DFT results

- GeHf in Pnma, No. 62: the Boltzmann equation for a metal (on r2SCAN's electron-phonon coupling, with PBEsol's spin-orbit correction) conduction-electron mean free path at room temperature calculated with r2SCAN plus any correction for spin-orbit interaction 15.8 nm, phonon contribution to the electrical resistivity at room temperature at the r2SCAN level, with any spin-orbit coupling (SOC) correction included 43.54 μΩ cm, ρ(300 K) for 8 nm × 8 nm wire (r2SCAN, SOC-corrected where applicable) 107.0 μΩ cm, Drude relaxation time at room temperature 32.8 fs, maximum-to-minimum directional resistivity ratio from r2SCAN with any spin-orbit coupling correction 1.19, ρph(300 K) along the best-conducting direction (r2SCAN, SOC-corrected where applicable) 39.22 μΩ cm
- O₂Ti₅ in C2/c, No. 15: phonons alone in r2SCAN, at 300 K conduction-electron mean free path at room temperature calculated with r2SCAN plus any correction for spin-orbit interaction 4.1 nm, phonon contribution to the electrical resistivity at room temperature at the r2SCAN level, with any spin-orbit coupling (SOC) correction included 88.73 μΩ cm
- CdGaLa in C2/m, No. 12: phonons alone in r2SCAN, at 300 K conduction-electron mean free path at room temperature calculated with r2SCAN plus any correction for spin-orbit interaction 4.8 nm, phonon contribution to the electrical resistivity at room temperature at the r2SCAN level, with any spin-orbit coupling (SOC) correction included 83.25 μΩ cm
- Er₅GeS₅ in C2/m, No. 12: phonons alone in r2SCAN, at 300 K conduction-electron mean free path at room temperature calculated with r2SCAN plus any correction for spin-orbit interaction 13.1 nm, phonon contribution to the electrical resistivity at room temperature at the r2SCAN level, with any spin-orbit coupling (SOC) correction included 27.86 μΩ cm
- Y5TeS5 in C2/m: the Boltzmann equation for a metal (on r2SCAN's electron-phonon coupling, with PBEsol's spin-orbit correction) conduction-electron mean free path at room temperature calculated with r2SCAN plus any correction for spin-orbit interaction 5.6 nm, phonon contribution to the electrical resistivity at room temperature at the r2SCAN level, with any spin-orbit coupling (SOC) correction included 38.69 μΩ cm, ρ(300 K) for 8 nm × 8 nm wire (r2SCAN, SOC-corrected where applicable) 44.4 μΩ cm, Drude relaxation time at room temperature (r2SCAN, with any spin-orbit correction) 7.8 fs, maximum-to-minimum directional resistivity ratio from r2SCAN with any spin-orbit coupling correction 1.66, ρph(300 K) along the best-conducting direction (r2SCAN, SOC-corrected where applicable) 31.37 μΩ cm
- GeHf₃N in Cmcm, No. 63: the Boltzmann equation for a metal (on r2SCAN's electron-phonon coupling, with PBEsol's spin-orbit correction) conduction-electron mean free path at room temperature calculated with r2SCAN plus any correction for spin-orbit interaction 5.8 nm, resistivity due to electron-phonon scattering at room temperature 36.74 μΩ cm, ρ(300 K) for 8 nm × 8 nm wire (r2SCAN, SOC-corrected where applicable) 28.4 μΩ cm, Drude relaxation time at room temperature (r2SCAN, with any spin-orbit correction) 12.5 fs, maximum-to-minimum directional resistivity ratio from r2SCAN with any spin-orbit coupling correction 3.80, ρph(300 K) along the best-conducting direction (r2SCAN, SOC-corrected where applicable) 20.05 μΩ cm
- Ca₂Ni₂Zn in Immm, No. 71: phonons alone in r2SCAN, at 300 K conduction-electron mean free path at room temperature calculated with r2SCAN plus any correction for spin-orbit interaction 8.4 nm, phonon contribution to the electrical resistivity at room temperature at the r2SCAN level, with any spin-orbit coupling (SOC) correction included 16.95 μΩ cm
- Ga₄MgPt in Cmcm, No. 63: the Boltzmann equation for a metal (on r2SCAN's electron-phonon coupling, with PBEsol's spin-orbit correction) conduction-electron mean free path at room temperature calculated with r2SCAN plus any correction for spin-orbit interaction 5.0 nm, phonon contribution to the electrical resistivity at room temperature at the r2SCAN level, with any spin-orbit coupling (SOC) correction included 34.66 μΩ cm, ρ(300 K) for 8 nm × 8 nm wire (r2SCAN, SOC-corrected where applicable) 36.9 μΩ cm, Drude relaxation time at room temperature (r2SCAN, with any spin-orbit correction) 5.3 fs, maximum-to-minimum directional resistivity ratio from r2SCAN with any spin-orbit coupling correction 1.88, ρph(300 K) along the best-conducting direction (r2SCAN, SOC-corrected where applicable) 25.68 μΩ cm
- BRh₆Sc₂ in Fm3̄m, No. 225: phonons alone in r2SCAN, at 300 K conduction-electron mean free path at room temperature calculated with r2SCAN plus any correction for spin-orbit interaction 8.8 nm, resistivity due to electron-phonon scattering at room temperature 11.80 μΩ cm
- Ge₂Hf₂Zr in P4/mbm, No. 127: the Boltzmann equation for a metal (on r2SCAN's electron-phonon coupling, with PBEsol's spin-orbit correction) conduction-electron mean free path at room temperature calculated with r2SCAN plus any correction for spin-orbit interaction 4.0 nm, resistivity due to electron-phonon scattering at room temperature 42.06 μΩ cm, ρ(300 K) for 8 nm × 8 nm wire (r2SCAN, SOC-corrected where applicable) 46.9 μΩ cm, Drude relaxation time at room temperature (r2SCAN, with any spin-orbit correction) 9.8 fs, maximum-to-minimum directional resistivity ratio from r2SCAN with any spin-orbit coupling correction 1.29, ρph(300 K) along the best-conducting direction (r2SCAN, SOC-corrected where applicable) 35.72 μΩ cm
- N₂ThY in P4/mmm, No. 123: the Boltzmann equation for a metal (on r2SCAN's electron-phonon coupling, with PBEsol's spin-orbit correction) conduction-electron mean free path at room temperature calculated with r2SCAN plus any correction for spin-orbit interaction 10.5 nm, resistivity due to electron-phonon scattering at room temperature 13.67 μΩ cm, ρ(300 K) for 8 nm × 8 nm wire (r2SCAN, SOC-corrected where applicable) 27.8 μΩ cm, Drude relaxation time at room temperature (r2SCAN, with any spin-orbit correction) 11.8 fs, maximum-to-minimum directional resistivity ratio from r2SCAN with any spin-orbit coupling correction 1.03, ρph(300 K) along the best-conducting direction (r2SCAN, SOC-corrected where applicable) 13.54 μΩ cm
- Au₇Cs₃ in Cmmm, No. 65: the Boltzmann equation for a metal (on r2SCAN's electron-phonon coupling, with PBEsol's spin-orbit correction) conduction-electron mean free path at room temperature calculated with r2SCAN plus any correction for spin-orbit interaction 7.0 nm, phonon contribution to the electrical resistivity at room temperature at the r2SCAN level, with any spin-orbit coupling (SOC) correction included 78.07 μΩ cm, ρ(300 K) for 8 nm × 8 nm wire (r2SCAN, SOC-corrected where applicable) 60.5 μΩ cm, Drude relaxation time at room temperature (r2SCAN, with any spin-orbit correction) 8.8 fs, electrical resistivity anisotropy ratio (max/min) 4.00, electrical resistivity due to phonon scattering at room temperature along the least resistive direction 41.03 μΩ cm